The reaction AlCl3(THF)* + THF(g) → AlCl3(THF)2* at a top Al atom (originally bonded to 3 O) on clean α-Al2O3(0001) (in-plane supercell area: 1.37 nm2) was studied in HSE06-D3(BJ)//r2SCAN+rVV10 (remark: not checked against measurements; a state may be metastable; crowded by its periodic images), where its reaction energy of ligand uptake equals -0.89 eV.
P_As at the As core of the 90° Shockley partial dislocation in GaAs (F-43m, cubic) (Burgers vector 1/6⟨112⟩, line along ⟨110⟩, glide plane (111), core structure: glide set, with the double-period reconstruction, one defect per 16.0 Å of line) was studied in r2SCAN, where its nearest-neighbor distance of P at the dislocation core, charge state 0 equals 2.32 Å, its Löwdin atomic charge of P at the dislocation core (defect charge state 0) equals -0.07 e, its distance from the dislocation core center to the most stable site, q = 0 equals 4.4 Å and its percentage excess in Voronoi volume, in the pristine core, at its preferred site in charge state 0 equals -6.0 %.
The etch reaction FeCl2(s) + 2 HI(g) → FeI2(g) + 2 HCl(g) of bulk FeCl2 (C2/m) was studied in r2SCAN+rVV10, where its overall reaction energy, normalised to the number of atoms removed equals 1.96 eV.
Within r2SCAN+rVV10, the band of the Si-O stretch of O bonded to Mo and Si (the lower in wavenumber of 2 such; one mode per cell) at the reacting site before the step O-H* + (O)2MoCl3* → (O)3MoCl2* + HCl (earlier: MoCl5 binds at O-H and loses Cl as HCl, then the grafted group loses Cl as HCl to another O-H) on amorphous SiO2 with 4.1 OH/nm² (slab model with a cell area of 1.5 nm²) (remark: one small patch, and a learned potential made the glass) is found to have an average length of the bonds undergoing the stretching vibration of 1.652 Å.
A C atom (in C5MoO5; bonded to O and Mo) of reacted Mo(CO)6 (split into C5MoO5 (on Pd) and CO (on Pd)) on Pd(111) (clean surface) (surface coverage 0.95 nm⁻²) was studied in PBEsol ΔSCF on r2SCAN+rVV10 geometries (remark: not checked against measurements; other products may be lower; a charge-transfer final state, so the main line may lie higher), where its C 1s core-level shift (work function of the adsorbate-free surface added) with respect to C bound to O and Mo in gaseous molybdenum hexacarbonyl equals -2.40 eV.
Os on Mg's site in MgO (Fm-3m) (net spin 2 μB at charge +2 and 1 μB at charge +1) was studied in HISS (remark: the carrier changes its orbital on the way; such barriers missed their lab check, and real ones can be far lower), where its electron capture barrier from Marcus theory (initial charge state +2) equals 2.48 eV and its Marcus barrier for valence-band hole capture by the +1 charge state equals 0.65 eV.
Within detailed balance with unit sticking on rev-vdW-DF2, CH3NCH2 adsorbed on Al/Cu-terminated θ-CuAl2(101) (remark: this method missed its lab check on binding energies) is found to have a log10 k_des(200 °C) in s⁻¹ of 1.9, a log10 k_des(300 °C) in s⁻¹ of 4.7 and a log10 k_des(400 °C) in s⁻¹ of 6.6.
Within HSE06, a N-on-O substitution complexed with a Sc vacancy in cubic Sc2O3 (Ia-3, cubic) (ground-state configuration in each charge state) (remark: not checked against measurements) is found to have a minimum eigenvalue of the elastic dipole tensor P(q = +2), electron chemical potential at the VBM (positive for a defect that expands the host) of 2.1 eV, a middle of the three eigenvalues of the elastic dipole P, charge state q = +2, Fermi level pinned at the VBM, P > 0 for expansion of 6.0 eV and a largest principal value of the elastic dipole tensor in charge state +2 with the Fermi level at the VBM (positive for lattice expansion) of 7.5 eV.
Within HISS, substitutional As complexed with a H interstitial in cubic diamond (C) (total spin moment of 1 μB in the +1 charge state and 0 μB in the 0 charge state, with a metastable structure in the 0 charge state) (remark: the pair isn't bound at some charges; such values missed their lab check) is found to have a vertical photoluminescence energy for electron capture at charge +1 of 2.52 eV, a vertical photoionization energy for electron emission from charge state 0 of 3.11 eV, a vertical optical emission energy, defect to valence band, charge 0 before capture of 2.91 eV and a vertical photoionisation energy for hole release from charge state +1 of 3.50 eV.
Cr impurity in Al2Pt (Fm-3m, cubic) (chemical-potential range limited by precipitation of the pure elements or by vacancies forming spontaneously, without other compounds as competing phases) was studied in PBEsol on r2SCAN geometries (remark: the same calculation in r2SCAN missed its lab check), where its equilibrium activation energy Q for diffusion via Al vacancies in the Pt-rich limit, measured from its lowest-energy site equals 2.15 eV and its equilibrium activation energy for diffusion by the Al vacancy mechanism, relative to its most stable site (Al-rich limit) equals 3.77 eV.
An O atom (neighbours Ga at 1.84 Å (which has 4 O), Ga at 1.91 Å (4 O), Ga at 2.01 Å (3 O); 2.95 Å from the defect) at an O vacancy (charge 0; the missing O was bonded to 3 Ga; nearest metals Ga at 1.4 Å, Ga at 1.5 Å, Ga at 2.3 Å, Ga at 3.3 Å and Ga at 3.3 Å) in Ga2O3 with an amorphous structure was studied in r2SCAN ΔSCF (remark: not checked against measurements; a learned potential made the glass), where its O 1s core-level binding energy shift relative to the O average in the defect-free film equals 0.41 eV.
Sn-substituted BP (F-43m, 1.56% Sn occupancy on the B site, 6.7×10²⁰ cm⁻³) (periodically repeated neutral dopants, lattice constants fixed at the undoped r2SCAN values, no SOC) was studied in r2SCAN (remark: not checked against measurements), where its dopant-induced VB edge shift (host-core reference) equals 0.010 eV, its spectral weight retained by the valence band edge equals 97 %, its Sn share of the VB edge equals 1.8 %, its shift of the conduction band minimum on doping, referenced to the host atomic cores equals -0.063 eV, its spectral weight retained by the conduction band edge equals 97 % and its Sn contribution to the conduction band minimum equals 2.8 %.